Calculated properties

amorphous Hf18.7Si11.5Al3.7O66 was studied in r2SCAN+rVV10 (remark: a learned potential made the glass; this method failed its lab check; its conductivities tend to be low), where its thermal conductivity at 100 K from Allen-Feldman theory equals 0.322 W/mK, its thermal conductivity at 150 K from Allen-Feldman theory equals 0.440 W/mK, its thermal conductivity at 200 K from Allen-Feldman theory equals 0.529 W/mK, its thermal conductivity at 250 K from Allen-Feldman theory equals 0.597 W/mK, its thermal conductivity at 400 K from Allen-Feldman theory equals 0.717 W/mK and its thermal conductivity at 500 K from Allen-Feldman theory equals 0.759 W/mK.
amorphous Zr17Ta11.2Y3.9O67.9 was studied in r2SCAN+rVV10 (remark: a learned potential made the glass; this method failed its lab check; its conductivities tend to be low), where its thermal conductivity at 600 K from Allen-Feldman theory equals 1.01 W/mK.
Within r2SCAN+rVV10, amorphous Zr26.7Y8O65.3 (remark: a learned potential made the glass; this method failed its lab check; its conductivities tend to be low) is found to have a thermal conductivity at 100 K from Allen-Feldman theory of 0.486 W/mK, a thermal conductivity at 150 K from Allen-Feldman theory of 0.686 W/mK, a thermal conductivity at 200 K from Allen-Feldman theory of 0.826 W/mK, a thermal conductivity at 250 K from Allen-Feldman theory of 0.922 W/mK, a thermal conductivity at 400 K from Allen-Feldman theory of 1.07 W/mK and a thermal conductivity at 500 K from Allen-Feldman theory of 1.11 W/mK.
amorphous Si62Al38 oxynitride with 43% N was studied in r2SCAN+rVV10 (remark: a learned potential made the glass; this method failed its lab check; its conductivities tend to be low), where its thermal conductivity at 100 K from Allen-Feldman theory equals 0.499 W/mK, its thermal conductivity at 150 K from Allen-Feldman theory equals 0.782 W/mK, its thermal conductivity at 200 K from Allen-Feldman theory equals 0.996 W/mK, its thermal conductivity at 250 K from Allen-Feldman theory equals 1.15 W/mK, its thermal conductivity at 400 K from Allen-Feldman theory equals 1.43 W/mK and its thermal conductivity at 500 K from Allen-Feldman theory equals 1.53 W/mK.
amorphous Si27.8Sr8.3O63.9 was studied in r2SCAN+rVV10 (remark: a learned potential made the glass; the cells have voids; this method failed its lab check; its conductivities tend to be low), where its thermal conductivity at 100 K from Allen-Feldman theory equals 0.386 W/mK, its thermal conductivity at 150 K from Allen-Feldman theory equals 0.516 W/mK, its thermal conductivity at 200 K from Allen-Feldman theory equals 0.607 W/mK, its thermal conductivity at 250 K from Allen-Feldman theory equals 0.673 W/mK, its thermal conductivity at 400 K from Allen-Feldman theory equals 0.793 W/mK and its thermal conductivity at 500 K from Allen-Feldman theory equals 0.838 W/mK.
amorphous IWO (In:W = 83:17) was studied in r2SCAN+rVV10 (remark: a learned potential made the glass; this method failed its lab check; its conductivities tend to be low), where its thermal conductivity at 600 K from Allen-Feldman theory equals 0.805 W/mK.
amorphous Al88Si12 oxynitride with 16% N was studied in r2SCAN+rVV10 (remark: a learned potential made the glass; this method failed its lab check; its conductivities tend to be low), where its thermal conductivity at 100 K from Allen-Feldman theory equals 0.538 W/mK, its thermal conductivity at 150 K from Allen-Feldman theory equals 0.857 W/mK, its thermal conductivity at 200 K from Allen-Feldman theory equals 1.10 W/mK, its thermal conductivity at 250 K from Allen-Feldman theory equals 1.29 W/mK, its thermal conductivity at 400 K from Allen-Feldman theory equals 1.60 W/mK and its thermal conductivity at 500 K from Allen-Feldman theory equals 1.70 W/mK.
Within r2SCAN+rVV10, amorphous SiB5.6C13.4 (density 2.778 g/cm³) (remark: a learned potential made the glass; this method failed its lab check; its conductivities tend to be low) is found to have a thermal conductivity at 100 K from Allen-Feldman theory of 0.433 W/mK, a thermal conductivity at 150 K from Allen-Feldman theory of 0.807 W/mK, a thermal conductivity at 200 K from Allen-Feldman theory of 1.17 W/mK, a thermal conductivity at 250 K from Allen-Feldman theory of 1.49 W/mK, a thermal conductivity at 400 K from Allen-Feldman theory of 2.14 W/mK and a thermal conductivity at 500 K from Allen-Feldman theory of 2.39 W/mK.
amorphous germanium-antimony-selenium (10 at.% Ge, 23 at.% Sb and 67 at.% Se) was studied in r2SCAN+rVV10 (remark: a learned potential made the glass; this method failed its lab check; its conductivities tend to be low), where its thermal conductivity at 100 K from Allen-Feldman theory equals 0.137 W/mK, its thermal conductivity at 150 K from Allen-Feldman theory equals 0.145 W/mK, its thermal conductivity at 200 K from Allen-Feldman theory equals 0.148 W/mK, its thermal conductivity at 250 K from Allen-Feldman theory equals 0.149 W/mK, its thermal conductivity at 400 K from Allen-Feldman theory equals 0.151 W/mK and its thermal conductivity at 500 K from Allen-Feldman theory equals 0.151 W/mK.
amorphous Hf19.1Ta12.2O68.7 was studied in r2SCAN+rVV10 (remark: a learned potential made the glass; this method failed its lab check; its conductivities tend to be low), where its thermal conductivity at 100 K from Allen-Feldman theory equals 0.390 W/mK, its thermal conductivity at 150 K from Allen-Feldman theory equals 0.532 W/mK, its thermal conductivity at 200 K from Allen-Feldman theory equals 0.643 W/mK, its thermal conductivity at 250 K from Allen-Feldman theory equals 0.725 W/mK, its thermal conductivity at 400 K from Allen-Feldman theory equals 0.866 W/mK and its thermal conductivity at 500 K from Allen-Feldman theory equals 0.911 W/mK.
Within r2SCAN+rVV10, amorphous Si24P8O68 (remark: a learned potential made the glass; this method failed its lab check; its conductivities tend to be low) is found to have a thermal conductivity at 600 K from Allen-Feldman theory of 0.976 W/mK.
amorphous Ta64Ba36 oxide was studied in r2SCAN+rVV10 (remark: a learned potential made the glass; this method failed its lab check; its conductivities tend to be low), where its thermal conductivity at 600 K from Allen-Feldman theory equals 0.580 W/mK.
Within r2SCAN+rVV10, amorphous tin-germanium-silicon-tellurium (13 at.% Sn, 13 at.% Ge, 11 at.% Si and 63 at.% Te) (remark: a learned potential made the glass; this method failed its lab check; its conductivities tend to be low) is found to have a thermal conductivity at 100 K from Allen-Feldman theory of 0.126 W/mK, a thermal conductivity at 150 K from Allen-Feldman theory of 0.130 W/mK, a thermal conductivity at 200 K from Allen-Feldman theory of 0.132 W/mK, a thermal conductivity at 250 K from Allen-Feldman theory of 0.132 W/mK, a thermal conductivity at 400 K from Allen-Feldman theory of 0.133 W/mK and a thermal conductivity at 500 K from Allen-Feldman theory of 0.134 W/mK.
Within r2SCAN+rVV10, amorphous Al78Si22 oxide (remark: a learned potential made the glass; this method failed its lab check; its conductivities tend to be low) is found to have a thermal conductivity at 600 K from Allen-Feldman theory of 1.68 W/mK.
amorphous Hf82Y10La8 oxide was studied in r2SCAN+rVV10 (remark: a learned potential made the glass; this method failed its lab check; its conductivities tend to be low), where its thermal conductivity at 100 K from Allen-Feldman theory equals 0.416 W/mK, its thermal conductivity at 150 K from Allen-Feldman theory equals 0.571 W/mK, its thermal conductivity at 200 K from Allen-Feldman theory equals 0.688 W/mK, its thermal conductivity at 250 K from Allen-Feldman theory equals 0.773 W/mK, its thermal conductivity at 400 K from Allen-Feldman theory equals 0.909 W/mK and its thermal conductivity at 500 K from Allen-Feldman theory equals 0.950 W/mK.
amorphous Ge33Te49S18 was studied in r2SCAN+rVV10 (remark: a learned potential made the glass; this method failed its lab check; its conductivities tend to be low), where its thermal conductivity at 100 K from Allen-Feldman theory equals 0.123 W/mK, its thermal conductivity at 150 K from Allen-Feldman theory equals 0.128 W/mK, its thermal conductivity at 200 K from Allen-Feldman theory equals 0.131 W/mK, its thermal conductivity at 250 K from Allen-Feldman theory equals 0.132 W/mK, its thermal conductivity at 400 K from Allen-Feldman theory equals 0.133 W/mK and its thermal conductivity at 500 K from Allen-Feldman theory equals 0.133 W/mK.